Computed values

According to r2SCAN+rVV10, the etch step *In + *OH + HBr(g) → *In-Br + H2O(g) (HBr turning OH into H2O, with its Br going to In; once the site has reacted with 1 HBr) on clean surface of amorphous InGaZnO4 (1.16 nm² cell) (remark: one patch of a glass that a learned potential made; the reference surface relaxed to a lower form) has a In-Br distance at the transition state (a bond that the reaction forms) of 2.83 Å, a O-H distance at the transition state (a bond that the reaction forms) of 1.47 Å, a Br-H distance at the transition state (a bond that the reaction breaks) of 1.54 Å, a O-In distance at the transition state (a bond that the reaction breaks) of 2.22 Å, a O-Ga distance at the transition state (a bond that the reaction breaks) of 1.92 Å and a lower bound on the transition state's imaginary frequency of 256 cm-1.